According to ωB97X-D3(BJ), gaseous SiF4(thf)⁺ (doublet, in loosely held pieces, cation of: tetrafluoro(tetrahydrofuran)silicon) has a minimum interatomic separation between Si and F of 1.557 angstrom and a d(Si–O) of 4.076 angstrom.
According to ωB97X-D3(BJ), gaseous SiF3(acac) (name: (acetylacetonato)trifluorosilane) has a shortest centre–ligand Si–F bond distance of 1.598 angstrom, a maximum centre-to-ligand Si–F distance of 1.617 angstrom, a shortest centre–ligand Si–O bond distance of 1.709 angstrom, a maximum centre-to-ligand Si–O distance of 1.894 angstrom, a smallest F–Si–F valence angle of 96 degrees and a ∠(F–Si–F)_max of 122 degrees.
At the ωB97X-D3(BJ) level, gaseous SiF3(NEt2)⁻ (doublet, anion of: (diethylamino)trifluorosilane) (remark: the ion is at best metastable) shows a shortest centre–ligand Si–F bond distance of 1.655 angstrom, a maximum centre-to-ligand Si–F distance of 1.705 angstrom, a d(Si–N) of 1.759 angstrom, a smallest F–Si–F valence angle of 93 degrees, a ∠(F–Si–F)_max of 166 degrees and a F-Si-N bond angle (min.) of 95 degrees.
At the ωB97X-D3(BJ) level, gaseous SiF3(NH2)⁻ (doublet, anion of: aminotrifluorosilane) (remark: the ion is at best metastable) shows a shortest centre–ligand Si–F bond distance of 1.649 angstrom, a maximum centre-to-ligand Si–F distance of 1.707 angstrom, a d(Si–N) of 1.755 angstrom, a smallest F–Si–F valence angle of 94 degrees, a ∠(F–Si–F)_max of 168 degrees and a F-Si-N bond angle (min.) of 93 degrees.